DFT results

Calculations on V2ReCuAs2 [Imma] with LAK yield a density of states within about 0.4 eV of the Fermi level of 0.466 states/eV per atom.